formula  space group  system  functional  remark  result
L10 NbIr  -  In incorporated on the Nb sublattice (In_Nb), sublattice concentration 1/16  r2SCAN+rVV10  -  density of states within about 0.4 eV of the Fermi level 0.739 states/eV per atom
Pd₄S (tetrapalladium sulfide)  P-42₁c, tetragonal  -  TM  -  density of states within about 0.4 eV of the Fermi level 0.601 states/eV per atom
LaZnSi  P-6m2, hexagonal  Ag incorporated on the Zn sublattice (Ag_Zn), sublattice concentration 1/8  HSE06 hybrid DFT  -  density of states within about 0.4 eV of the Fermi level 0.503 states/eV per atom
Sc₄InC₂S  P-6m2, hexagonal  -  HISS  -  density of states within about 0.4 eV of the Fermi level 0.127 states/eV per atom
hexagonal titanium diboride  -  Se incorporated on the B sublattice (Se_B), sublattice concentration 1/16  MS-B86bl  -  density of states within about 0.4 eV of the Fermi level 0.288 states/eV per atom
Hf₃GaN  Cmcm, orthorhombic  neutral Ga vacancy defect (Vac_Ga), 30-atom host supercell  GGA-PBEsol  -  density of states within about 0.4 eV of the Fermi level 0.567 states/eV per atom
SrMgZnCuSi₂  C2/m, monoclinic  -  GAM  -  density of states within about 0.4 eV of the Fermi level 0.358 states/eV per atom
Co₄InSe₈  F-43m, cubic  -  r2SCAN meta-GGA  -  density of states within about 0.4 eV of the Fermi level 0.547 states/eV per atom
TiMo₇  P2/m, monoclinic  -  HSE06 hybrid DFT  -  density of states within about 0.4 eV of the Fermi level 0.451 states/eV per atom
CaV₂Ga₄  I4/mmm, tetragonal  neutral Ca-on-Ga antisite (Ca_Ga), 28-atom host supercell  GGA-PBEsol  -  density of states within about 0.4 eV of the Fermi level 0.763 states/eV per atom
Hf₆ZrC₃N₄  C2/m, monoclinic  neutral C vacancy defect (Vac_C) (site 2 of 2), 42-atom host supercell  GGA-PBEsol  -  density of states within about 0.4 eV of the Fermi level 0.241 states/eV per atom
CoPd₆Zn  P4/mmm, tetragonal  -  r2SCAN meta-GGA  -  density of states within about 0.4 eV of the Fermi level 0.865 states/eV per atom; spin polarisation near the Fermi level -23.34 %; largest spin moment on one atom 2.296 μB
CaLa₂Ag₆  P6/mmm, hexagonal  -  vdW-DF2  -  density of states within about 0.4 eV of the Fermi level 0.712 states/eV per atom
spinel GeCu2O4  I41/amd  Ni substituting for Cu, 1 in 8  GGA-PBEsol  not the ground state; doubtful: it relaxed to a cell whose proportions differ from the given one's by over 8%  density of states within about 0.4 eV of the Fermi level 0.313 states/eV per atom; spin polarisation near the Fermi level -21.41 %; net spin moment of the cell 8.037 μB; largest spin moment on one atom 1.347 μB
TaSn2SSe5  P3m1  neutral Se vacancy (site 4 of 5), 36-atom cell  AM05  -  density of states within about 0.4 eV of the Fermi level 0.274 states/eV per atom
La₂Pd₃CuAl₄  P-4m2, tetragonal  -  HISS  -  density of states within about 0.4 eV of the Fermi level 0.568 states/eV per atom
ZrNbMo  Imma, orthorhombic  neutral Mo-on-Zr antisite (Mo_Zr), 36-atom host supercell  GGA-PBEsol  -  density of states within about 0.4 eV of the Fermi level 0.947 states/eV per atom
TiAl₇  P2/m, monoclinic  neutral N in an interstitial position (Nᵢ), 32-atom host supercell  r2SCAN meta-GGA  -  density of states within about 0.4 eV of the Fermi level 0.445 states/eV per atom
Ba₂Sr₃InGa₅  P-6m2, hexagonal  La incorporated on the Sr sublattice (La_Sr) (14-fold site), sublattice concentration 1/12  HSE06 hybrid DFT  -  density of states within about 0.4 eV of the Fermi level 0.480 states/eV per atom
LaYIr₂P₂O₂  P4mm, tetragonal  Se incorporated on the P sublattice (Se_P) (site 1 of 2), sublattice concentration 1/8  r2SCAN meta-GGA  -  density of states within about 0.4 eV of the Fermi level 0.215 states/eV per atom
LiTi3O6  R3  neutral Li vacancy, 40-atom cell  r2SCAN meta-GGA  -  density of states within about 0.4 eV of the Fermi level 0.336 states/eV per atom; spin polarisation near the Fermi level 39.99 %; net spin moment of the cell 2.999 μB; largest spin moment on one atom 0.289 μB
Ti₆RuAlC₄  P-6m2, hexagonal  Sn incorporated on the Al sublattice (Sn_Al), sublattice concentration 1/4  optB88-vdW  -  density of states within about 0.4 eV of the Fermi level 0.389 states/eV per atom
La₈GeP₃Te₄  R-3m, rhombohedral  -  GGA-PBEsol  -  density of states within about 0.4 eV of the Fermi level 0.375 states/eV per atom
Mg3TaTi2Os6  Cmmm  -  r2SCAN meta-GGA  -  density of states within about 0.4 eV of the Fermi level 0.796 states/eV per atom; shear modulus (Hill average) 94.62 GPa; Young's modulus (Hill average) 244.6 GPa; energy of mixing from MgTaOs2 and MgTiOs2 in the P4/mmm structure -3.143 meV/atom; Poisson's ratio (Hill average) 0.292; longitudinal speed of sound in a polycrystal 4.847 km/s
Ba₃TaTi₂O₉  P-3m1, trigonal  -  PBEsol+U  -  density of states within about 0.4 eV of the Fermi level 0.215 states/eV per atom
Zr₂S₃  P-31c, trigonal  neutral Zr vacancy defect (Vac_Zr) (site 1 of 3), 40-atom host supercell  r2SCAN meta-GGA  -  density of states within about 0.4 eV of the Fermi level 0.359 states/eV per atom
YScSe₂  P4/mmm, tetragonal  neutral Sc-on-Se antisite (Sc_Se) (next to 4 Sc and 2 Y), 32-atom host supercell  HLE17  -  density of states within about 0.4 eV of the Fermi level 0.734 states/eV per atom
Hf₃S₅Te  P3m1, trigonal  Cl incorporated on the S sublattice (Cl_S) (site 3 of 5), sublattice concentration 1/20  r2SCAN+D3(BJ)  -  density of states within about 0.4 eV of the Fermi level 0.258 states/eV per atom
Sc2ZrGaN  P4/mmm  neutral Sc interstitial, 40-atom cell  GGA-PBEsol  -  density of states within about 0.4 eV of the Fermi level 0.582 states/eV per atom
Ti3AuH3  Pm-3n  neutral Ti-on-Au antisite, 28-atom cell  HSE06 hybrid DFT  -  density of states within about 0.4 eV of the Fermi level 0.286 states/eV per atom
IrCo3Si2  Pmc21  -  HSE06 hybrid DFT  -  density of states within about 0.4 eV of the Fermi level 0.215 states/eV per atom; spin polarisation near the Fermi level 0.76 %; largest spin moment on one atom 1.805 μB
B₆C  R-3m, rhombohedral  Ge incorporated on the C sublattice (Ge_C), sublattice concentration 1/8  r2SCAN meta-GGA  -  density of states within about 0.4 eV of the Fermi level 0.113 states/eV per atom